1. WSbAsSe2 (No. 149): optB88-vdW enthalpy of formation -0.3 eV/atom
2. ScBO (No. 164): r2SCAN+rVV10 enthalpy of formation -2.2 eV/atom
3. Pb2Sc4N3 (No. 164): r2SCAN enthalpy of formation -1.5 eV/atom
4. Sr4Bi2O (I4mm): r2SCAN+rVV10 enthalpy of formation -1.7 eV/atom
5. Cu3MgGaSnO6 (C2): r2SCAN enthalpy of formation -1.6 eV/atom
6. Mg2TaIr2 (I4/mmm): r2SCAN enthalpy of formation -0.5 eV/atom
7. Y2C3I (No. 12): rev-vdW-DF2 enthalpy of formation -0.6 eV/atom
8. BiP7 (P213): r2SCAN enthalpy of formation 0.0 eV/atom
9. Zr5In4 (No. 139): r2SCAN enthalpy of formation -0.4 eV/atom
10. WAlSi (No. 43): r2SCAN enthalpy of formation -0.2 eV/atom
11. KLiAl2Si2 (No. 129): r2SCAN enthalpy of formation -0.1 eV/atom
12. BaCd4Al12Se9S12 (No. 42): r2SCAN+rVV10 enthalpy of formation -1.1 eV/atom